DFT results

Formula; Space group; Case; Theory; Remark; Result
the reaction AlH2(CH3)* → AlH(CH3)* + H* on Al-terminated γ-TiAl(110); -; -; rev-vdW-DF2; this method missed its lab check; "activation barrier from the adsorbed reactant 0.01 eV; energy of the transition state relative to the gas-phase reactant -2.02 eV"
chlorinated m-HfO₂(-111) with 9.2 Cl/nm²; -; reaction Hf* + 4 Cl* + PMe3(g) → Hf vacancy + HfCl4(PMe3)(g) at a top Hf atom (originally bonded to 4 O and 3 Cl), surface unit cell of 1.31 nm²; rev-vdW-DF2//r²SCAN+rVV10; "not checked against measurements; includes the strain of a crowded layer; may include a rearrangement of the surface"; overall reaction energy per atom removed -0.18 eV
HfF4(100); -; reaction Hf(acac)4* → Hf vacancy + Hf(acac)4(g) at a top Hf atom (originally bonded to 6 F), 1.52 nm² cell; rev-vdW-DF2//r²SCAN+rVV10; "not checked against measurements; a state may be metastable; crowded by its periodic images"; desorption energy of the etch product 2.48 eV
SiO₂ (amorphous, 4.1 surface OH per nm²); -; "O atom (in C2F3O2; bonded to C, and to Si of the surface) of the adsorbed product of the step OH* + CF3COOH → O2CCF3* + H2O, 0.69 nm⁻² coverage"; r²SCAN on r²SCAN+rVV10 geometries; "one small patch, and a learned potential made the glass; the surface is metastable, as it has a lower form; the product may have lower forms"; "Bader charge of O (ground state) -1.37 e; Bader charge of O (with the core hole, counting its charge) -0.77 e; adsorbate's gain of Bader electrons with the core hole (which overstates the charge transfer) 0.14"
Rh(chd) adsorbed on Rh(111); -; chd: 1,3-cyclohexadiene; rev-vdW-DF2; this method missed its lab check; formation energy (against Rh(s), CH4(g) and H2(g)) 5.57 eV
Al(CH3CH(CH2)CH3)Cp adsorbed on Al/Ni-terminated NiAl(110); -; -; rev-vdW-DF2; -; "shortest bond from adsorbate Al to surface Ni 2.45 Å; shortest bond from adsorbate Al to surface Al 2.82 Å; longest Al-C bond length within the adsorbate 2.52 Å; longest C-C bond length within the adsorbate 1.53 Å"
tetragonal (P42/nmc) Hf₀.₅Zr₀.₅O₂ doped with Sn on 6.25% of the cation sites, plus uncompensated vacancies on 1.56% of the O sites; -; fully relaxed Hf₁₅Zr₁₅Sn₂O₆₃ supercell, one special quasi-random structure; HSE; "not checked against measurements; the tetragonal cell is distorted, and is tetragonal only on average"; calculated band gap (counting any defect levels) 4.04 eV
PtSe₂ monolayer on a polar CuInP₂Se₆ monolayer; -; √3×√3-on-1×1 heterostructure, rotation angle θ = 30°, misfit strain in the polar layer, which is polarized toward the PtSe₂ on its Cu-containing side; r²SCAN+rVV10; not checked against measurements; "valence band maximum relative to the vacuum above (at Γ in the supercell's folded zone) -5.843 eV; share of the valence band maximum on layer 1 from the bottom 96 %; share of the valence band maximum on layer 2 from the bottom 4 %; conduction band minimum relative to the vacuum above (at 0.71 of the way from Γ to K in the supercell's folded zone) -4.385 eV; share of the conduction band minimum on layer 1 from the bottom 6 %; share of the conduction band minimum on layer 2 from the bottom 94 %"
bare W(110); -; "reaction Hf(NMe2)4 → C8H23HfN4* + H* (by C-H scission; Hf(NMe2)4 = tetrakis(dimethylamido)hafnium) at a full inhibitor layer of butanal (bound by butanal → C4H7O* + ½ H2; 4.0 per nm²), less one molecule per cell,, 1.48 nm² cell"; r²SCAN+rVV10; -; "Bader charge of the reacting W atom at the transition state 0.24 e; Bader charge of the reacting C atom at the transition state 0.28 e; Bader charge of the reacting H atom at the transition state -0.21 e"
low-density a-InGaZnO₄ (ρ = 5.24 g/cm³); -; Zn atom (bonded to 4 O at 1.92 to 2.14 Å), undefected host, quenched structure no. 2; LAK on r²SCAN geometries; "such values missed their lab check; a learned potential made the glass; the sign means little, as η is near 1"; quadrupole coupling C_Q of ⁶⁷Zn 24.7 MHz
the gas-phase dissociative electron attachment e⁻ + InMe2(OMe) → InMe(OMe) + CH3⁻; -; -; CCSD(T)//ωB97X-D3(BJ); not checked against measurements; thermochemical threshold energy at 0 K 2.60 eV
monoclinic ZrO2; P21/c; interstitial H next to interstitial O, charge -1, C1 symmetry, atom: the defect's H, with 1 O and 2 Zr as neighbours; r²SCAN; -; "on-site force constant (stiffest axis, with all other atoms held) 46.6 eV/Å²; on-site force constant (middle axis, with all other atoms held) 3.55 eV/Å²; on-site force constant (softest axis, with all other atoms held) 2.30 eV/Å²; harmonic zero-point energy with H less that with D 94 meV"